## RbGaCl<sub>3</sub> (space group C2/m, #12)
LDA results
atomic volume: 28.5 Å3/atom

## CrB-type scandium monosilicide (space group Cmcm, #63)
r²SCAN results
atomic volume: 18.1 Å3/atom